| crystal | space group | method | computed smallest direct gap [eV] |
|---|---|---|---|
| Ga$_{2}$Cu$_{2}$SO$_{3}$ | Cm, No. 8 | hybrid DFT (HSE06) | 1.461 |